Simulation summary

## single W atom on suspended 1H-MoS₂ monolayer with a nearest opposite-face pair of S vacancies at 2% biaxial tension, relaxed adsorption geometry
r2SCAN+rVV10 results
remark: this method missed its lab check
distance from the sheet's mid-plane: 1.41 Å